| compound | system | theory | remark | solute trapping energy relative to an interstitial site in bulk Mo, negative if trapped [eV] |
|---|---|---|---|---|
| C at the Σ13 (431)[-111] symmetric tilt grain boundary in bcc Mo | substitutional at a Mo site 2.4 Å from the GB plane, one solute per 1.01 nm² | r2SCAN | this method missed its lab check; the solute relaxes over 1 Å off that site | -0.38 |